DFT results

Ta2Pd4Ag2Hg [Cm] was studied in r²SCAN (remark: doubtful: it includes the strain energy of another functional's geometry), where its ΔH_mix relative to Ta₂Pd₄Hg₃ (C2/m) and Ta₂Pd₄Ag₃ (C2/m) equals -19.60 meV atom⁻¹.